At the harmonic transition-state theory on RPBE//rev-vdW-DF2 level, the reaction Ir(C2H4)2(Cp)* → Ir(C2H4)2* + (Cp)* on Ir(211) precovered with 7.7 O per nm² (1.82 nm² cell) (remark: the barrier may be too high, as the path starts above the reactants' lowest state; a lower path may have been missed; any barrier to entering the layer is left out; DFT didn't follow the whole path; may be too fast, as any rise to the separated fragments isn't counted) shows a log10 of the probability of reaction per impinging gas molecule at 300 °C, provided the layer does not block it of -20.2.